Calculated properties

Within HSE06 on r2SCAN geometries, an O atom (bonded to 1 In, 1 Ga and 1 Zn at 1.85 to 2.12 Å) in amorphous InGaZnO4 (defect-free, quenched sample 7) (remark: such values missed their lab check; a learned potential made the glass) is found to have a nuclear quadrupole coupling constant C_Q of ¹⁷O of 5.41 MHz.